Calculated properties

Formula; Symmetry; Theory; Formation energy [eV/atom]
Ca8Bi5At; I-4; r2SCAN+rVV10; -1.14